| formula | space group | method | energy of mixing from Na2MoO4 and Na2WO4 in the Fd-3m structure [meV/atom] | hole mass (harmonic mean over directions) [m_e] |
|---|---|---|---|---|
| cubic Na4MoWO8 | F-43m, cubic | DFT-PBE | -0.097 | 4.680 |